As2Se2Zr3 [R-3m, rhombohedral] by rev-vdW-DF2 -> enthalpy of formation -1.24 eV atom⁻¹